* Zn2GeSiP4 [I-4], phosphorus vacancy defect (Vac_P): r2SCAN with HSE06 band edges PL FWHM (300 K, electron capture, initial charge +1) 0.26 eV
* Ba2HfTiO6 [P4mm], Al on Ti's site: HSE06 (1-/1+) charge transition level above the VBM 0.81 eV, (1-/1+) charge transition level below the CBM 3.25 eV
* Cd2SeS [P-4m2], sulfur self-interstitial (S_i), under the most favorable growth conditions for the defect: r2SCAN+rVV10 with HSE06 band edges formation energy (E_F = E_g/2) 1.44 eV
* CaSn(AsO4)2(11-2) [C2/m], O-terminated, with O beneath: r²SCAN position of filled surface states above the valence band edge 0.36 eV, mean tensile surface stress (τ_11 + τ_22)/2 1.5 N/m
* BaCuV2O7(100) [Pnma], O-terminated, with O and V beneath, from the bulk band edges: HSE06 conduction band minimum below the vacuum level 5.83 eV
* BaCa14Mg(001) [Amm2], terminated by 4 Ca, with 4 Ca and BaCa2Mg beneath: r²SCAN electron work function 2.87 eV
* Sc2Al(10-10) [P63/mmc], terminated by half a layer of Sc, with ScAl beneath: r²SCAN surface energy σ 1.50 J m-2
* ZrF4 [P21/c], fluorine vacancy defect (Vac_F), 4e site at (0.14, 0.66, 0.52), most favorable growth conditions for the defect: r2SCAN with HSE06 band edges formation energy (E_F = E_g/2) -2.39 eV